Simulation summary

Formula & Space group & System & Functional & Result \\
\hline
ordered Hf₀.₅Ti₀.₅O₂ & Cm, monoclinic & +2% biaxial strain in the (010) plane & DFT (r2SCAN) & E_strain 10.47 meV per atom; mean in-plane stress (negative in compression) 6.358 GPa \\
α-W & - & +2% biaxial strain in the (001) plane & GFN1-xTB (tight binding) & E_strain 16.78 meV per atom; mean in-plane stress (negative in compression) 7.504 GPa \\
NbOBrI & - & two-dimensional crystal, +1.5% biaxial strain in its plane & DFT (PBEsol) & E_strain 3.979 meV per atom; average in-plane stress (tensile positive) 1.223 N/m \\
GeSiO4 & P-421m & +1% uniaxial strain along [001] & PET-MAD-S 1.6 (machine-learned potential) & E_strain 1.359 meV per atom; uniaxial stress (tension positive) 5.052 GPa \\
CoAgAl & P3m1, trigonal & +2.4% biaxial strain in the (0001) plane, other dimensions held & EAM (force field) & E_strain 15.78 meV per atom; mean in-plane stress (negative in compression) 6.638 GPa \\
YSc₃In₂N₆ & Cm, monoclinic & -0.75% uniaxial strain along [100] & MACE-MPA-0 (machine-learned potential) & E_strain 0.463 meV per atom; uniaxial stress (tension positive) -1.612 GPa \\
CoZnO₂ & P3m1, trigonal & -1.2% biaxial strain in the (0001) plane & PET-OMat-S (machine-learned potential) & E_strain 2.451 meV per atom; mean in-plane stress (negative in compression) -2.517 GPa \\
GaP & R-3m & +1.5% biaxial strain in the (0001) plane & DFT (PBEsol) & E_strain 4.864 meV per atom; mean in-plane stress (negative in compression) 2.642 GPa \\
Fe₅CoNi₂B₈ & Pm, monoclinic & -1% uniaxial strain along [100] & MACE-MPA-0 (machine-learned potential) & E_strain 0.491 meV per atom; uniaxial stress (tension positive) -2.045 GPa \\
La₂WO₆ & I-42m, tetragonal & -2% biaxial strain in the (001) plane & CHGNet 0.3.0 (machine-learned potential) & E_strain 4.322 meV per atom; mean in-plane stress (negative in compression) -1.941 GPa \\
ordered Ga₀.₂₅Al₀.₇₅N & P-43m, cubic & -2% biaxial strain in the (001) plane & MACE-MPA-0 (machine-learned potential) & E_strain 7.774 meV per atom; mean in-plane stress (negative in compression) -5.865 GPa \\
Ba₂SI₂ & Ibam, orthorhombic & +1.5% uniaxial strain along [010] & DFT (PBE) & E_strain 0.782 meV per atom; uniaxial stress (tension positive) 0.363 GPa \\
WSiC₂ & P3m1, trigonal & +0.5% biaxial strain in the (0001) plane & PET-OMat-S (machine-learned potential) & E_strain 0.694 meV per atom; mean in-plane stress (negative in compression) 1.899 GPa \\
SrB₆ & Pm-3m, cubic & -1.6% uniaxial strain along [110] & PET-OMAD-S (machine-learned potential) & E_strain 2.104 meV per atom; uniaxial stress (tension positive) -3.974 GPa \\
Pb₄Zr₂Sb₂O₁₃ & Imm2, orthorhombic & -1.2% uniaxial strain along [100] & PET-OMat-S (machine-learned potential) & E_strain 1.181 meV per atom; uniaxial stress (tension positive) -2.131 GPa \\
Li₂SbOF₅ & P3₁, trigonal & +1.6% biaxial strain in the (0001) plane, other dimensions held & MACE-MPA-0 (machine-learned potential) & E_strain 1.447 meV per atom; mean in-plane stress (negative in compression) 1.155 GPa \\